compound & symmetry & theory & result \\
\hline
Ti$_{3}$Co$_{2}$Pd & P4/mmm & r2SCAN & bare conduction-electron plasma energy E$_{p}$ 3.35 eV; lowest unscreened intraband plasma energy over electric-field directions 1.08 eV; lowest plasmon frequency 14.31 eV; fraction of incident sunlight absorbed by an opaque specimen 44 %; daylight transmittance of a 10 nm film 28 %; width of the photon-energy range with hyperbolic dispersion 0.00 eV \\
ZnGaAlTe$_{2}$Se$_{2}$ & P1 & r2SCAN+rVV10 & Zn 3d orbital occupancy per atom 10; Zn 3d-band center vs. VBM (occupied states) -6.77 eV; Ga 4s orbital occupancy per atom 1.1; Ga 4s-band center vs. VBM (occupied states) -7.05 eV; Ga 4p orbital occupancy per atom 1.8; Al 3p orbital occupancy per atom 1.8 \\